a Si dangling bond (backed by two O and one Si) with added SH near the interface of SiO2 on Si(001) (model 2), 0.9 Å into the amorphous SiO2 from interface 1 by HISS (remark: one site in one model; a nearby site is lower; a lower state of another sort isn't counted; the site was built around H, so may be tight; a lower structure may be missing; its depth differs with its charge; not checked against measurements) -> binding energy (positive if bound) relative to a free SH radical, charge 0 before and after 3.42 eV
Al3YN4 in No. 8, Cd_Al, an ordered alloy, on the 2a site with 4 N neighbours at a mean 1.96 Å by HSE06 (remark: the host's gap may be too narrow; not checked against measurements) -> acceptor ionization energy (0/-1) 0.64 eV, (0/-1) level's depth below the conduction band minimum 3.09 eV
Zr in place of one Ta atom 0.8 Å below the Si-terminated TaSi2(10-12) surface by rev-vdW-DF2 (remark: this method missed its lab check on pure metals) -> E_sub (Zr replacing Ta, solid Zr and Ta as references) -0.52 eV, energy of segregation from the corresponding site 4.2 Å deep to this site (negative if favorable) -0.38 eV
interstitial O near the interface of Al2O3 on Al0.25Ga0.75N(0001), 4.8 Å into the Al0.25Ga0.75N from interface 1, the Ga face, (0001), of Al0.25Ga0.75N against Al2O3, bonded to 2 Al + 2 Ga at charge +2, bonded to 3 Al at charge -2 by HSE06 (remark: one site in one model; the defect moves or rebonds away from this site; this method missed its lab check) -> 14N isotropic hyperfine interaction at the main spin-bearing atom, charge state +1 25.8 MHz
aminated monoclinic HfO2(001) (bridging NH2: 3.8 nm⁻², bridging OH: 3.8 nm⁻²), O atom (in OH; bonded to H, and to 2 Hf of the surface) of reacted H2O (split into OH (on Hf) and H (on N)), coverage 0.95 per nm² by r2SCAN+rVV10 (remark: the surface is metastable, as it has a lower form; other products may be lower) -> length of the O–H bond 0.96 Å, minimum O–Hf bond distance to the substrate 2.15 Å, longest O–Hf bond length to the surface 2.21 Å, height along the surface normal, measured from the adsorbate-free slab's topmost heavy atom -0.1 Å
clean Si0.5Ge0.5(100) with the p(2×2) buckled-dimer reconstruction, one impact of a neutral 15 eV Ar atom, incident along the normal, aimed at a point 0.1 Å from the highest Si atom, on a line that passes 0.10 Å from Si 0.9 Å below the top and 1.97 Å from Ge 3.1 Å below the top, slab at 0 K, depths below the host's highest atom, negative above it by r2SCAN molecular dynamics (remark: one trajectory, not a mean) -> E_kin,slab(t = 61.9 fs) 4.07 eV, E_kin,slab(t = 84.9 fs) 6.90 eV, E_kin,slab(t = 126.9 fs) 3.25 eV, E_kin,slab(t = 168.9 fs) 2.92 eV, E_kin,slab(t = 210.9 fs) 3.35 eV, E_kin,slab(t = 252.9 fs) 3.87 eV
B2H6 adsorbed on bare hexagonal La2O3(0001), coverage 0.83 per nm², intact by rev-vdW-DF2//r2SCAN+rVV10 (remark: not checked against measurements; at best metastable, as a reacted form is lower in r2SCAN+rVV10) -> E_ads (negative for stable adsorption) -0.30 eV
ZrSiO4 in I41/amd, La on Zr's site, charge +1, spin 1, about C1 symmetry by PBEsol on HSE06 geometries (remark: the defect's images may have set the spin's place) -> integrated spin density summed over all La sites 0.01 electrons, integrated spin density summed over all O sites 2.04 electrons, integrated spin density summed over all Si sites -0.02 electrons, integrated spin density summed over all Zr sites -0.04 electrons
zinc-blende GaAs in F-43m, Pt on Ga's site, charge +1, no free-carrier scattering, 1e20 defects/cm³ by r2SCAN + T-matrix and Boltzmann transport (remark: this method missed its lab check on dopants that give free carriers; the defect's scattering is probably a little low; rough, as its electronic state depends on the k-points; rough, as its distortion may be an artifact of one k-point; sensitive to a small gap between the defect's levels) -> relative reduction in κ_ph (300 K) 69 %, 300 K thermal resistivity rise due to defects 53 m K/kW
amorphous InGaZnO_x (In/Ga/Zn molar ratio 5/1/6), O atom (bonded to 2 In and 2 Zn; 2.90 Å from the defect) at interstitial H (charge +1; as a hydroxyl; nearest metals Zn at 2.2 Å, In at 2.5 Å, Zn at 2.5 Å, In at 2.5 Å and In at 2.6 Å) by LAK on r2SCAN geometries (remark: such values missed their lab check; a learned potential made the glass) -> nuclear quadrupole coupling constant C_Q of ¹⁷O 1.94 MHz
bare Si(111), with adatoms and rest atoms (2×2), O atom (in C2H4O2; bonded to H and C) of reacted acetic acid (inserted into a surface Si-Si bond), coverage 0.65 per nm² by r2SCAN on r2SCAN+rVV10 geometries (remark: the real surface's full reconstruction is left out; other products may be lower) -> Bader charge on O in the ground state -1.19 e, q_Bader(O) with the core hole (hole charge included) -0.76 e, Bader electrons gained by the adsorbate upon core-hole creation (overestimates the charge transfer) 0.40
Si3H8* → SiH3SiH2SiH2* + H* step on Si-terminated CoSi2(111) at a 1,4-diisopropyl-1,4-diazabutadiene (iPr-dad) precoverage of 0.7 nm⁻², 1.49 nm² cell, iPr-dad: 1,4-diisopropyl-1,4-diazabutadiene by harmonic transition-state theory on r2SCAN+rVV10//rev-vdW-DF2 (remark: the same calculation in rev-vdW-DF2 missed its lab check on clean surfaces' barriers; an adsorbed state may be short-lived) -> log10 of the reverse reaction rate per site in s⁻¹ at unit coverages and 300 °C -1.3
aqueous cleavage of the Si-Sb bond of SiH2(OH)-SbH2 (a cluster model of antimony-doped silicon) by acid hydrolysis with H3O⁺, 3 further explicit waters, etchant at 1 mol/L, associative path by PBE0-D3(BJ)/SMD//B3LYP-D4 (remark: this method missed its lab check; the change with temperature is unreliable; probably too high, as the hydronium must stay beside the bond) -> common logarithm of the transition-state theory (TST) rate per bond per second in 1 molar etchant at 80 °C -4.0, common logarithm of the transition-state theory (TST) rate per bond per second in 1 molar etchant at 160 °C -2.3
h-boron nitride, (C_B–V_B) defect complex, at the measured lattice, charge -2 by r2SCAN -> net Bader charge of one nitrogen atom located 1.5 Å from the centre of the defect -1.67 e, net Bader charge of one nitrogen atom located 1.7 Å from the centre of the defect -2.17 e, net Bader charge of one nitrogen atom located 1.9 Å from the centre of the defect -2.11 e, net Bader charge of one boron atom located 2.1 Å from the centre of the defect 2.21 e, net Bader charge of one boron atom located 2.2 Å from the centre of the defect 2.22 e, net Bader charge of one nitrogen atom located 2.5 Å from the centre of the defect -2.20 e
V_O near the Al2O3/InP(001) interface (In-terminated InP), 5.8 Å into the amorphous Al2O3 from interface 1, the upper cation-terminated (001) face of InP against Al2O3, at a site bonded to 3 Al by HISS (remark: one site in one model; one charge is only metastable; a nearby site is lower; a lower state of another sort isn't counted; not converged with the cell's size; a lower structure may be missing; the same calculation in HSE06 missed its lab check) -> defect transition level (+2/+1) above E_V of InP 2.92 eV, defect transition level (+2/0) above E_V of InP 2.52 eV
extra Ag atom in fluorosilicate glass (SiOF) with 7% F, charge +1, mean over cells by HSE06 on r2SCAN geometries (remark: not checked against measurements; the glass is a bond-switching model) -> migration energy barrier to a distance of 10 Å, referenced to the lowest site 0.51 eV
amorphous InGaZnO_x (In/Ga/Zn molar ratio 3/1/2), O atom (bonded to 1 In, 1 Ga and 1 Zn; 3.49 Å from the defect) at an O vacancy (charge +2; the missing O was bonded to 1 In, 2 Ga and 1 Zn; nearest metals Zn at 2.2 Å, Ga at 2.3 Å, Ga at 2.4 Å, In at 2.5 Å and Zn at 3.4 Å) by r2SCAN (remark: not checked against measurements; a learned potential made the glass; without the cell's charged background, about 0.2 eV higher per unit of positive charge; with the core hole its sign may differ) -> O 1s binding energy shift in the initial-state approximation, relative to the O mean in the pristine film -0.08 eV, ΔE_B(O 1s, initial state) with respect to the same site in the defect-free cell 0.03 eV
HfB2 (hafnium diboride) in No. 191, sodium hopping between interstitial positions by PBEsol on r2SCAN geometries (remark: not checked against measurements; may not be converged with the cell's size) -> dissolution energy of Na at the rate-limiting saddle point (reference: bulk sodium) 13.30 eV
Ir(CH2CHCH2)3* dissociation to Ir(CH2CHCH2)2(CH2CHCH)* + H* on O/Ir(211) with 7.7 O atoms/nm², 1.82 nm² cell by RPBE//rev-vdW-DF2 -> E_a from the adsorbed reactant 2.31 eV, transition-state energy relative to the gas-phase reactant 2.21 eV
quartz (silicon(IV) oxide) in No. 154, (Ga_Si–P_Si) defect complex, charge +1, spin 1/2, about C1 symmetry, nucleus: O with 2 Si at 1.60 to 1.64 Å, 2.51 Å from the atom with the most spin by r2SCAN on HSE06 geometries (remark: HSE06, which gave the structure, may spread the hole too far) -> C_Q(¹⁷O) -4.32 MHz, atomic spin population (Voronoi partitioning) 0.101 electrons
corundum (aluminium oxide), (Ge_Al–Si_Al) defect complex, charge +1, spin 1/2, about C1 symmetry, nucleus: Si with 6 O at 1.73 to 1.88 Å, part of the defect, 3.69 Å from the atom with the most spin by PBEsol on HSE06 geometries (remark: this charge is never the stable one) -> atomic spin population (Voronoi partitioning) 0.004 electrons
amorphous InGaZnO_x (In/Ga/Zn molar ratio 1/3/2), O atom (bonded to 1 In and 3 Zn; to 1 In and 2 Zn without the defect; 2.93 Å from the defect) at interstitial H (charge -1; as a hydroxyl; nearest metals Ga at 2.3 Å, Zn at 2.5 Å, Zn at 3.0 Å, In at 3.2 Å and Zn at 3.4 Å) by HSE06 on r2SCAN geometries (remark: such values missed their lab check; a learned potential made the glass; metals trap two of the electrons, and in HSE06 such forms are almost never as stable as charge +1) -> nuclear quadrupole coupling constant C_Q of ¹⁷O -2.98 MHz
clean Mo(110) surface after addition of 4.8 N/nm², recoil ejection of Mo from the surface, kick along the outward normal to the Mo atom, which has 10 Mo-Mo and 2 Mo-N bonds to the surface and lies 0.94 Å below the highest atom, 0.84 nm² cell at 0 K, one trajectory after a recoil of 10.45 eV by r2SCAN molecular dynamics -> local moment μ_Mo (within atomic spheres, t = 13.08 fs) 0.00 μB, local moment μ_Mo (within atomic spheres, t = 23.96 fs) 1.84 μB, local moment μ_Mo (within atomic spheres, t = 37.92 fs) 3.08 μB, local moment μ_Mo (within atomic spheres, t = 50.6 fs) 3.68 μB, local moment μ_Mo (within atomic spheres, t = 67.28 fs) 4.04 μB, local moment μ_Mo (within atomic spheres, t = 86.92 fs) 4.17 μB
the reaction Ru(chd)(CO)3* → Ru(CO)3* + chd* on Ru(10-15) precovered with 5.9 CO per nm², 1.69 nm² cell, chd: 1,3-cyclohexadiene by RPBE//rev-vdW-DF2 (remark: the barrier may be far too high, as the path may not begin at the reactant's lowest pose; the clean surface was searched harder than the layer; it binds differently on the clean surface; DFT didn't follow the whole path; the clean surface's value is doubtful) -> difference in gas-referenced transition-state energy between the covered and clean surfaces (covered − clean) 2.09 eV
tetragonal SrTiO3(001) (clean, TiO2-terminated), etch step *Ti + *OH + HBr(g) → *Ti-Br + H2O(g) (HBr turning OH into H2O, with its Br going to Ti; once the site has reacted with 1 HBr), 1.21 nm² cell by HSE06-D3(BJ)//r2SCAN+rVV10 (remark: not checked against measurements; a barrierless path may exist; a higher saddle may lie on the way; the reference surface relaxed to a lower form) -> overall barrier including desorption (largest rise from any state to a later one) 0.78 eV
outward O diffusion step at the RhAl(110) surface terminated by Al and Rh, 1.3 O atoms/nm², from its most stable site 2.15 to 4.3 Å deep to that up to 2.15 Å deep by RPBE on rescaled rev-vdW-DF2 geometries (remark: not checked against measurements) -> overall activation barrier E_a (not ZPE-corrected) 0.21 eV
Al(C2H5)3 adsorbed on Al-terminated Al3Ta(110) precovered with 7.2 CH3 per nm², 1.4 nm² cell by r2SCAN+rVV10//rev-vdW-DF2 (remark: the same calculation in rev-vdW-DF2 missed its lab check on clean surfaces; it may split as it lands; the layer has a lower arrangement that the search missed) -> adsorption energy (negative values indicate binding) -0.79 eV
third intermediate in the aqueous cleavage of the Si-O bond of SiF3-OZr(OH)3 (a cluster model of a silicate of Zr) by F⁻, 3 further explicit waters, etchant at 1 mol/L, associative path; at this point: adduct by ωB97M-V/SMD//B3LYP-D4 -> bond order (Wiberg) of the Si–O linkage to the departing fragment 0.46, IAO charge on the central Si atom 1.97 e, IAO partial charge of the leaving oxygen atom -0.83 e
amorphous In-Ga-Zn oxide (In:Ga:Zn = 3:2:1), O atom (bonded to 2 In and 1 Ga; 3.59 Å from the defect) at an O vacancy holding one H (charge -1; as H on metal; the missing O was bonded to 2 In and 2 Ga; nearest metals Ga at 1.6 Å, In at 2.1 Å, Ga at 2.2 Å, In at 2.8 Å and Zn at 3.4 Å) by r2SCAN (remark: not checked against measurements; a learned potential made the glass; it may ionize in a larger cell; metals trap two of the electrons, and in HSE06 such forms are almost never as stable as charge +1; without the cell's charged background, about 0.2 eV higher per unit of positive charge; with the core hole its sign may differ) -> O 1s binding energy shift in the initial-state approximation, relative to the O mean in the pristine film -0.21 eV, ΔE_B(O 1s, initial state) with respect to the same site in the defect-free cell 0.06 eV
sp²-bonded a-BN with one extra Ge atom, Fermi level at mid-gap by HSE06 on r2SCAN geometries (remark: not checked against measurements; the glass is a bond-switching model; no lower charge was tried; the guest binds to a flaw of the glass in some cells) -> energetically favored charge state 0.00 e
bare InP (110) substrate, surface In atom (bonded to 3 P, and to 2 F of the adsorbate; 2.4 Å below the adsorbate-free surface's top heavy atom) beside reacted ClF3 (split into Cl (on In and P), 2 × F (on In) and F (on P)), coverage 0.68 per nm² by r2SCAN ΔSCF on r2SCAN+rVV10 geometries (remark: its lab check passed, but had no case like this; its calibration, in a metal, may not carry over; other products may be lower) -> In 3d5/2 core-level binding energy (CLBE, from the surface's pre-adsorption vacuum level, aligned to one measured peak) 449.42 eV
nitrided SiO2 on the polar faces of 4H-SiC, Si atom (bonded to 4 O at 1.59 to 1.66 Å; 2.4 Å from the defect's centre; 3.1 Å into the amorphous SiO2 from the interface at the C face (000-1) of 4H-SiC) at an O vacancy (charge +1; spin moment 1 μB; 5.4 Å into the amorphous SiO2 from the interface at the C face (000-1) of 4H-SiC) in a stack by HSE06 ΔSCF (remark: atoms' shifts narrowly missed their lab check; one small model of the interface; the mean of any spin-split line; the carrier is trapped on other atoms nearby; the frozen core made Si's shifts 12% too large in test molecules; includes this model's interface dipole) -> Si 2p XPS chemical shift from the mean binding energy in the defect-free 4H-SiC interior 2.66 eV